We ran PET-OMat-S (machine-learned potential) on trigonal Hf5TaC4 (space group P3m1) and found that its V/N is 15.0 Å³ per atom.
When orthorhombic Sn5Si9 (space group Imm2) is calculated with MACE-MPA-0 (machine-learned potential), the V/N is 25.0 Å³ per atom.
We ran SevenNet-0 (machine-learned potential) on monoclinic Cd4HgZnS6 (space group Cm) (under 2 GPa pressure) and found that its V/N is 24.5 Å³ per atom.
When Pr2CrNiO6 (space group P21/c) is calculated with PBE+U, the V/N is 12.0 Å³ per atom.